DFT results

Compound	System	Method	Remark	Defect transition level (+1/0) above EV of Si0.75Ge0.25 [eV]	Depth of the (+1/0) level below the Si0.75Ge0.25 conduction band minimum [eV]	E(+1/0) − EV, with EV of amorphous SiO2 [eV]	Thermodynamic transition level (+1/0), energy below the conduction band minimum of amorphous SiO2 [eV]
germanium vacancy (V_Ge) near the interface of SiO2 with (110)-oriented Si0.75Ge0.25 biaxially strained to match silicon	4.6 Å into the Si0.75Ge0.25 from interface 2, at a site bonded to 4 Si	HSE06	one site in one model; a metastable level; the defect moves or rebonds away from this site; a nearby site is lower; a lower state of another sort isn't counted; this method missed its lab check	0.46	0.44	4.32	3.16